formula & space group & system & functional & result \\
\hline
Nb5H4S2 & I4/mmm & - & DFT-PBEsol & volume 11.5 Å³/atom \\
Fe$_{2}$ZrScGeSi & Pmma & - & DFT (r2SCAN) & density 6.00 g/cm³; energy above competing phases 30 meV/atom; cohesive energy 5.22 eV/atom; states at Fermi level 0.48 per eV per atom \\
CuIr$_{2}$Ge & Fm$\bar{3}$m & - & DFT-PBEsol & formation energy -0.10 eV/atom \\
Fe12SiO4(PO4)7 & P1 & - & r²SCAN+U & formation energy -2.16 eV/atom \\
ZnAl2GeP4 & I-42m & (102) surface, slab: large & the study of adsorption in HSE06+D4 (starting from r²SCAN's structures) & adsorption energy of H by HSE06+D4 -0.29 eV \\
Cu$_{4}$Ni$_{20}$Ta$_{4}$NaTe$_{4}$ & P4/mmm & - & DFT (r2SCAN) & density 9.12 g/cm³; energy above competing phases 10 meV/atom; cohesive energy 4.81 eV/atom; states at Fermi level 0.29 per eV per atom \\
monoclinic ScAlSe3 & #12 & - & DFT (r2SCAN) & bulk modulus 61 GPa \\
CaFeTiP$_{3}$O$_{12}$ & R3c & - & hybrid DFT (HSE06) & largest atomic moment 4.05 μB; magnetisation 0.00 T; lead of parallel spins over the best other order -14 meV per magnetic atom \\
Ti$_{9}$O$_{2}$N$_{4}$ & P$\bar{3}$c1 & (10$\bar{1}$3)-oriented surface & DFT (r2SCAN) & surface energy 2.29 J/m2 \\
Pd$_{5}$Rh$_{8}$Nb$_{3}$ & C2/m & - & DFT (r2SCAN) & volume 14.6 Å³/atom \\
SrBa$_{3}$Te$_{2}$Se$_{2}$ & R$\bar{3}$m & (01$\bar{1}$8)-oriented surface & the study of adsorption in HSE06 (starting from r²SCAN+rVV10's structures) & adsorption energy of S by HSE06 0.32 eV \\
HfW2O8 & C2/c & - & DFT (r2SCAN) & net magnetic moment 0.00 μB/atom \\
V$_{11}$Hf$_{9}$Si$_{10}$ & Pmm2 & - & DFT (r2SCAN) & formation energy -0.75 eV/atom \\
OsNdB$_{4}$ & Pbam & (010)-oriented surface & DFT (r2SCAN) & work function 3.83 eV \\
K2AlICl4 & Pbcm & - & r²SCAN+rVV10 & net magnetic moment 0.00 μB/atom \\
Ir$_{2}$Rh & P6$_{3}$/mmc & isolated Cu impurity & DFT (r2SCAN) & heat of solution of Cu 0.27 eV; heat of solution of Cu at saturation 0.27 eV; change of volume by one atom of Cu -1.4 Å³; excess of the heat at saturation over that from the element 0.00 eV \\
K4Li25 & I-43m & - & DFT (r2SCAN) & net magnetic moment 0.00 μB/atom \\
Ga$_{8}$O$_{11}$F$_{2}$ & C2/m & - & hybrid DFT (HSE06) & computed band gap 2.10 eV \\
RhFeSi$_{2}$ & P2$_{1}$ & - & DFT (r2SCAN) & largest atomic moment 1.53 μB; magnetisation 0.00 T; size of the spin polarisation at Fermi level 0.00 %; lead of parallel spins over the best other order -11 meV per magnetic atom \\
Co$_{4}$LaSi$_{3}$P$_{9}$ & R3 & - & r²SCAN+rVV10 & formation energy -0.62 eV/atom \\
SrH$_{2}$Te$_{2}$O$_{8}$ & P2$_{1}$/c & - & a learned potential, on slabs that it relaxed and DFT didn't & mean surface energy of the equilibrium shape, from slabs that a learned potential relaxed and DFT didn't 0.69 J/m²; share of the equilibrium shape on its main form of face, from slabs that a learned potential relaxed and DFT didn't 27 %; flatness of the equilibrium shape, from slabs that a learned potential relaxed and DFT didn't 1.44; elongation of the equilibrium shape, from slabs that a learned potential relaxed and DFT didn't 1.17; sphericity of the equilibrium shape, from slabs that a learned potential relaxed and DFT didn't 0.91 \\
LaCoGe & P4/nmm & - & DFT (r2SCAN) & shear modulus 36 GPa; Young's modulus 90 GPa \\
GaRhBa$_{2}$ & R3m & - & r²SCAN+rVV10 & density 5.12 g/cm³; energy above competing phases 22 meV/atom; cohesive energy 3.79 eV/atom; states at Fermi level 0.94 per eV per atom \\
ZrHf$_{3}$O & Cm & - & DFT (r2SCAN) & computed band gap 0.00 eV \\